{"formula": "CaAuPtGe2", "sg": "I-4m2", "xc": "optB86b-vdW", "ΔH_f [eV per atom]": -0.6}
{"formula": "Mg2ZnCdTe4", "sg": "I-4", "xc": "r2SCAN+D3(BJ)", "remark": "doubtful: it includes the strain energy of another functional's geometry", "ΔH_f [eV per atom]": -0.8}
{"formula": "ordered PtSi0.75Ge1.25", "sg": "P-43m", "xc": "r²SCAN", "ΔH_f [eV per atom]": -0.3}
{"formula": "Ga4PN3", "sg": "R3m", "xc": "r²SCAN", "ΔH_f [eV per atom]": -0.4}
{"formula": "In4BSb5", "sg": "R3m", "xc": "PET-OMat-S (machine-learned potential)", "ΔH_f [eV per atom]": 0.2}
{"formula": "Ag3BiSe4", "sg": "C2/m", "xc": "r²SCAN", "ΔH_f [eV per atom]": -0.2}
{"formula": "RbAgF2", "sg": "R-3m", "xc": "rSCAN", "remark": "doubtful: it includes the strain energy of another functional's geometry", "ΔH_f [eV per atom]": -1.9}
{"formula": "SnPb3CGe3", "sg": "P3m1", "xc": "TPSS", "remark": "doubtful: it includes the strain energy of another functional's geometry", "ΔH_f [eV per atom]": 0.7}
{"formula": "NbWSe2Te2", "sg": "P3m1", "xc": "HSE", "remark": "doubtful: it includes the strain energy of another functional's geometry", "ΔH_f [eV per atom]": -0.5}
{"formula": "CuGaSeTe", "sg": "I2_12_12_1", "xc": "HSE", "ΔH_f [eV per atom]": -0.5}
{"formula": "AgAuO2", "sg": "Pmmm", "xc": "DFT-LDA", "ΔH_f [eV per atom]": -0.3}
{"formula": "Ba3Sc2Cu2O5Te2", "sg": "I4/mmm", "xc": "GGA-PBEsol", "ΔH_f [eV per atom]": -2.4}
{"formula": "La2Br4ICl", "sg": "Amm2", "xc": "HSE", "remark": "doubtful: it relaxed to a cell whose proportions differ from the given one's by over 8%", "ΔH_f [eV per atom]": -2.3}
{"formula": "NiGa2Se4", "sg": "I-4", "xc": "vdW-DF2", "ΔH_f [eV per atom]": -0.4}
{"formula": "BaSr3Mg2As4", "sg": "Cm", "xc": "WC", "remark": "doubtful: it includes the strain energy of another functional's geometry", "ΔH_f [eV per atom]": -1.1}
{"formula": "Rh2InSn", "sg": "P4/mmm", "xc": "LAK", "ΔH_f [eV per atom]": -0.4}
{"formula": "CoGaSn", "sg": "F-43m", "xc": "r²SCAN", "ΔH_f [eV per atom]": 0.0}
{"formula": "RbLiTeF6", "sg": "P312", "xc": "r²SCAN", "ΔH_f [eV per atom]": -2.6}
{"formula": "BaAgSn", "sg": "Imm2", "xc": "r²SCAN", "ΔH_f [eV per atom]": -0.6}
{"formula": "Nb5C2N3", "sg": "P-6m2", "xc": "WC", "ΔH_f [eV per atom]": -1.1}
{"formula": "Zr3NbTi4Ge4", "sg": "Amm2", "xc": "PET-OMat-S (machine-learned potential)", "ΔH_f [eV per atom]": -0.7}
{"formula": "In5B2PSb6", "sg": "R3m", "xc": "r2SCAN+D3(BJ)-ATM", "remark": "doubtful: it includes the strain energy of another functional's geometry", "ΔH_f [eV per atom]": 0.1}
{"formula": "InGeAsS", "sg": "P3m1", "xc": "r2SCAN+D3(BJ)", "ΔH_f [eV per atom]": -0.4}
{"formula": "GaGe2Bi", "sg": "I-42d", "xc": "HSE", "remark": "doubtful: it includes the strain energy of another functional's geometry", "ΔH_f [eV per atom]": 0.1}